DFT (r2SCAN) gives Cs$_{2}$SI$_{2}$Br$_{4}$ (space group I4/mmm, no. 139) a conduction-band effective mass of 0.33 m0.

PBEsol+D3(BJ) predicts that C$_{6}$H$_{12}$N$_{3}$OP (space group R3m, no. 160) has a conduction-band effective mass of 1.07 m0.

DFT (PBEsol) gives MgZn5S6 (space group P3m1) a conduction-band effective mass of 0.18 m0.

DFT (r2SCAN) predicts that the strontium sulfide SrS$_{3}$ (space group Aea2, no. 41) (under biaxial strain of -1.2% in the (001) plane) (remark: doubtful: two programs disagree under PBEsol) has a conduction-band effective mass of 0.79 m0.

DFT (r2SCAN) gives the rubidium lithium cadmium selenide RbLiCdSe$_{2}$ (space group I$\bar{4}$m2, no. 119) a conduction-band effective mass of 0.21 m0.

DFT (r2SCAN) predicts that Ca2MoO5 (space group I4mm) (remark: doubtful) has a conduction-band effective mass of 4.29 m0.

rVV10 predicts that Ge$_{2}$H$_{6}$O$_{2}$S (space group Cmcm, no. 63) has a conduction-band effective mass of 0.78 m0.

DFT (PBEsol) predicts that PbPtO3 (space group Cmcm) (remark: doubtful: the gap is so narrow that the bands may be inverted) has a conduction-band effective mass of 0.77 m0.

DFT (LDA) predicts that MgSbSe$_{3}$ (space group R$\bar{3}$, no. 148) has a conduction-band effective mass of 0.48 m0.

DFT (PBEsol) predicts that TlTaF6 (space group R-3) (remark: doubtful) has a conduction-band effective mass of 3.48 m0.

DFT (PBEsol) gives the zinc nitride ZnN$_{6}$ (space group C2, no. 5) (at p = 4 GPa) (remark: doubtful) a conduction-band effective mass of 1.00 m0.

HISS predicts that the zirconium platinum phosphide Zr$_{3}$Pt$_{4}$P$_{4}$ (space group I$\bar{4}$2m, no. 121) has a conduction-band effective mass of 0.52 m0.